First-principles data

r²SCAN predicts that cubic YAl$_{12}$ (Fm$\bar{3}$m) has a density of 2.130 g/cm³, a mean distance to the nearest neighbour of 2.599 Å, a lattice constant a of 10.88 Å and a mean distance from the Al site to its 5 nearest neighbours of 2.581 Å.